First-principles data

At the DFT-r2SCAN level, anticotunnite Mg<sub>2</sub>Si shows a ρ of 2.17 g/cm^3, an energy above the lowest-energy combination of other phases of 89 meV per atom, an E<sub>coh</sub> per atom of 2.81 eV/atom and a total DOS at the Fermi energy of 0.12 per eV per atom. Measurements on Mg2Si (Fm-3m) find a density of 1.94 g/cm³ (300 K). At the DFT-r2SCAN level, tetragonal NaMg<sub>3</sub>In<sub>2</sub> (space group P4/mmm, #123) shows a ρ of 3.78 g/cm^3, an energy above the lowest-energy combination of other phases of 44 meV per atom, an E<sub>coh</sub> per atom of 1.95 eV/atom and a total DOS at the Fermi energy of 0.39 per eV per atom. At the DFT-r2SCAN level, rhombohedral Li<sub>3</sub>Al<sub>2</sub>Ta<sub>3</sub>O<sub>12</sub> (space group R3, #146) shows a ρ of 6.76 g/cm^3, an energy above the lowest-energy combination of other phases of 41 meV per atom and an E<sub>coh</sub> per atom of 6.49 eV/atom. According to DFT-r2SCAN, NaTl2F3 (space group I4/mmm) has a ρ of 7.13 g/cm^3, an energy above the lowest-energy combination of other phases of 59 meV per atom and an E<sub>coh</sub> per atom of 3.49 eV/atom. At the DFT-r2SCAN level, cubic NaSr<sub>4</sub>B<sub>3</sub>N<sub>6</sub> (space group Im-3m, #229) shows a ρ of 3.80 g/cm^3, an energy above the lowest-energy combination of other phases of -60 meV per atom and an E<sub>coh</sub> per atom of 5.22 eV/atom. In experiments on it, the density is 3.754 g/cm³ (cubic, calculated from X-ray cell). At the DFT-r2SCAN level, tetragonal LaThIrC<sub>2</sub> (space group I4mm, #107) shows a ρ of 10.34 g/cm^3, an energy above the lowest-energy combination of other phases of 230 meV per atom, an E<sub>coh</sub> per atom of 6.85 eV/atom and a total DOS at the Fermi energy of 0.42 per eV per atom. At the DFT-r2SCAN level, cubic B<sub>3</sub>AsSe<sub>3</sub>S<sub>3</sub> (space group Pa-3, #205) shows a ρ of 2.67 g/cm^3, an energy above the lowest-energy combination of other phases of -18 meV per atom and an E<sub>coh</sub> per atom of 4.14 eV/atom. According to DFT-r2SCAN, rhombohedral BaSn<sub>2</sub>O<sub>3</sub> (space group R-3m, #166) has a ρ of 5.04 g/cm^3, an energy above the lowest-energy combination of other phases of 246 meV per atom and an E<sub>coh</sub> per atom of 4.65 eV/atom. According to DFT-r2SCAN, LiCaHg (space group Pnma) has a ρ of 5.50 g/cm^3, an energy above the lowest-energy combination of other phases of 6 meV per atom, an E<sub>coh</sub> per atom of 1.80 eV/atom and a total DOS at the Fermi energy of 0.56 per eV per atom. At the DFT-r2SCAN level, Ra3Pt2 (space group R-3m) shows a ρ of 8.06 g/cm^3, an energy above the lowest-energy combination of other phases of 33 meV per atom, an E<sub>coh</sub> per atom of 3.81 eV/atom and a total DOS at the Fermi energy of 0.34 per eV per atom. According to r2SCAN+rVV10, Ca3CdBr8 (space group R-3m) has a ρ of 3.87 g/cm^3, an energy above the lowest-energy combination of other phases of 8 meV per atom and an E<sub>coh</sub> per atom of 3.63 eV/atom. According to DFT-r2SCAN, tetragonal Li<sub>2</sub>B<sub>4</sub>O<sub>7</sub> (space group I4<sub>1</sub>cd, #110) has a ρ of 2.41 g/cm^3, an energy above the lowest-energy combination of other phases of 1 meV per atom and an E<sub>coh</sub> per atom of 6.27 eV/atom. In experiments on Li2B4O7 (I41cd), the density is 2.439 g/cm³ (tetragonal (4mm), single crystal). According to vdW-DF3-opt2, orthorhombic OsSbP (space group Pmn2<sub>1</sub>, #31) has a ρ of 10.47 g/cm^3 and an energy above the lowest-energy combination of other phases of 65 meV per atom. At the DFT-PBE level, tetragonal RhIr<sub>2</sub> (space group I4/mmm, #139) shows a ρ of 18.81 g/cm^3, an energy above the lowest-energy combination of other phases of -3 meV per atom, an E<sub>coh</sub> per atom of 6.82 eV/atom and a total DOS at the Fermi energy of 1.01 per eV per atom. At the DFT-PBEsol level, rhombohedral Li<sub>7</sub>Ba<sub>2</sub>Pd (space group R3m, #160) shows a ρ of 2.69 g/cm^3 and a total DOS at the Fermi energy of 0.59 per eV per atom. At the r2SCAN+rVV10 level, NiSi2P2 (space group P21/c) shows a ρ of 3.92 g/cm^3, an energy above the lowest-energy combination of other phases of 185 meV per atom, an E<sub>coh</sub> per atom of 4.48 eV/atom and a total DOS at the Fermi energy of 0.28 per eV per atom.